Formula	System	Functional	Remark	Result
bare, unpassivated (100) TiN	surface Ti atom (bonded to 5 N, and to O of the adsorbate; 0.3 Å above the adsorbate-free surface's top heavy atom; one of 3 alike) beside the adsorbed product of the step RuO4 → RuO3* + O*, adsorption density 0.86 nm⁻²	r2SCAN ΔSCF on r2SCAN+rVV10 geometries	its lab check passed, but had no case like this; may be in another magnetic state; the product may have lower forms; may include a change of magnetic state	Ti 2p3/2 core-level shift with respect to the substrate line 0.18 eV; Ti 2p3/2 XPS shift due to final-state effects, measured from the substrate's own peak -0.05 eV
bare C54-TiSi2(001)	surface Ti atom (bonded to H and 7 Si, and to C of the adsorbate; level with the adsorbate-free surface's top heavy atom) beside intact adsorbed SiMe3(NHSiMe3), coverage 0.64 per nm²	RPBE ΔSCF on r2SCAN+rVV10 geometries	its lab check passed, but had no case like this; the thin slab distorts; the surface is metastable, as it has a lower form; a bond of the surface opens	Ti 2p3/2 core-level shift with respect to the substrate line 0.52 eV
clean (101)-oriented anatase-type TiO2 surface	surface Ti atom (bonded to 5 O, and to O of the adsorbate; 0.7 Å below the adsorbate-free surface's top heavy atom) beside the adsorbed product of the step MoO2Cl2 → MoO2Cl* + Cl*, adsorption density 0.86 nm⁻²	r2SCAN ΔSCF on r2SCAN+rVV10 geometries	its lab check passed, but had no case like this; the product may have lower forms; less sure for a transition metal in a compound	Ti 2p3/2 core-level shift with respect to the substrate line -0.03 eV; Ti 2p3/2 BE shift from the substrate line (initial-state part only) -0.17 eV; Ti 2p3/2 XPS shift due to final-state effects, measured from the substrate's own peak 0.14 eV